| Formula | Symmetry | Case | Method | Change in the relaxed work of separation per H atom (its segregation energy from the crystal to the new surface, negative if it embrittles) [eV] | Relative change in the relaxed work of separation (from the pure crystal's) [%] |
|---|---|---|---|---|---|
| Nb | Im-3m | cleavage through a sheet of interstitial H in the (110) plane, 3.24 H per nm² or 1 per 4 primitive cells of the plane, neutral cell, cut between atomic planes 2.34 Å apart | r2SCAN meta-GGA | -0.52 | -6.1 |